Simulation summary

MoRhPt (I4mm, no. 107), neutral Rh_Pt defect, supercell of 27 atoms by DFT-r2SCAN -> density of states within about 0.4 eV of the Fermi level 0.741 states/eV per atom
La3Pd6Zn2Al (P-3m1, no. 164) by DFT-r2SCAN -> lattice constant a 5.726 Å, lattice constant c 8.750 Å, density 8.108 g/cm³, mean distance to the nearest neighbour 2.680 Å, shortest distance between two atoms 2.550 Å
Hf2TaSSe5 (Cm, no. 8), 2D sheet, 1L by rVV10 -> density of states within about 0.2 eV of the Fermi level 0.341 states/eV per atom
TaMo2S6 (Cm, no. 8) by HSE06+D3(BJ) -> calculated band gap 0.00 eV
CoAgCu2 (R3m, no. 160), (11-20) face, 7.8 Å thick film by DFT-PBEsol -> calculated band gap 0.00 eV
Zr2TiN (Immm, no. 71), (100) face, 6.6 Å thick film by DFT (LDA) -> work function 3.20 eV
SnS2 (R-3m, no. 166) by DFT-PBEsol -> calculated widest gap near the Fermi level 1.219 eV, calculated gap between filled and empty levels 1.219 eV; vs experiment: SnS2 (P-3m1): band gap 2.2 eV (298 K, direct)
Ba2SrCa (P4/mmm, no. 123), La_Sr defect, on 1 of 8 sublattice sites by DFT-r2SCAN -> lattice constant a 6.830 Å, lattice constant c 4.850 Å, mean distance from the doped site to its 8 nearest neighbours 4.076 Å, change in volume per atom -1.655 %
CsBeBr3 (Cmc21) by DFT-HSE06 -> volume 36.4 Å³/atom
namansilite (NaMnSi2O6), neutral v_Na defect, supercell of 40 atoms by PBEsol+DMFT -> largest lasting moment of a d shell in the paramagnet 3.910 μB, largest instantaneous moment of a d shell 3.986 μB
GaAl2N3 (Cc, no. 9) by MACE-MPA-0+D3(BJ) (machine-learned potential) -> volume 10.8 Å³/atom
Mo6SnSe8 (R-3, no. 148), Sb_Sn defect, on 1 of 4 sublattice sites by mBEEF (remark: doubtful: it includes the strain energy of another functional's geometry) -> substitution energy 0.81 eV
LaOsGe3 (I4mm), (100) surface, 17.7 Å film by DFT-PBEsol -> density of states within about 0.2 eV of the Fermi level 0.419 states/eV per atom
Hf2MoRu (P4/mmm, no. 123), (110) face, 4.6 Å thick film by HSEsol (remark: doubtful: it includes the strain energy of another functional's geometry) -> surface energy 2.40 J/m2
LaNi2Si2 (P4/nmm, no. 129), (100) face, 4.0 Å thick film by DFT-HSE06 -> calculated band gap 0.00 eV
Sc2S2BrI (Pmm2, no. 25), 2D sheet, thickness of 2 layers by HSEsol (remark: doubtful) -> ionization energy 6.75 eV
Ba6Ni2S3O5 (C2, no. 5) by SCAN+rVV10 (remark: doubtful: it includes the strain energy of another functional's geometry) -> energy of mixing from Ba3NiO4 and Ba3NiS4 in the R-3c structure 88.30 meV/atom
SrPtAl3 (Fmm2, no. 42) by PET-OMAD-S (machine-learned potential) -> volume 20.4 Å³/atom
Cd3SnSe4 (I-42m, no. 121), (100) face, 15.6 Å thick film by DFT-HSE06 -> calculated band gap 0.59 eV
L12 DyAl3, (111) face, 4.9 Å thick film by DFT-PBEsol -> density of states within about 0.2 eV of the Fermi level 2.303 states/eV per atom, spin polarisation near the Fermi level -67.22 %, largest spin moment on one atom 4.646 μB
YSc2N3 (P2_1/m, no. 11) by DFT-r2SCAN (remark: doubtful) -> mean electron mass 0.23 m_e
Nb3WNi4Ge4 (Pm, no. 6) by r2SCAN-L -> density of states within about 0.4 eV of the Fermi level 0.568 states/eV per atom
YNbN2 (Pnma, no. 62), (010) face, 4.9 Å thick film by DFT-HSE06 -> calculated band gap 0.00 eV
Cu5Ge (C2/m, no. 12), (100) face, 15.3 Å thick film by WC -> density of states within about 0.2 eV of the Fermi level 0.284 states/eV per atom
Mg5RhAg (P4/mmm, no. 123) by optB88-vdW -> density of states within about 0.4 eV of the Fermi level 0.409 states/eV per atom
Mo2RuAl5 (P4/mmm, no. 123), neutral v_Al defect (next to 8 Al and 4 Mo), 32-atom supercell, referenced to the pure elements by DFT-r2SCAN -> defect formation energy 1.54 eV
Ni3AuSn6 (R-3m) by v2-sregTM -> calculated band gap 0.00 eV
NbW3S7Se (P3m1), neutral S vacancy (site 3 of 7), 36-atom cell by r2SCAN+D3(BJ) -> mean outward shift of the defect site's first shell of neighbours -0.033 Å, largest shift of a host atom 0.057 Å
ZrTa2Pt2Se10 (P-3m1, no. 164), neutral v_Pt defect, supercell of 45 atoms by DFT (LDA) -> density of states within about 0.4 eV of the Fermi level 0.381 states/eV per atom
Ca2Rh3CuSb4 (P-4m2, no. 115), neutral v_Sb defect (site 2 of 3), supercell of 30 atoms by DFT-PBEsol -> density of states within about 0.4 eV of the Fermi level 0.584 states/eV per atom
tetragonal SnTiO3 by DFT-PBEsol -> static permittivity 64.5
Ba3SrCa4Bi4S2 (Amm2, no. 38) by DFT-HSE06 -> calculated band gap 1.12 eV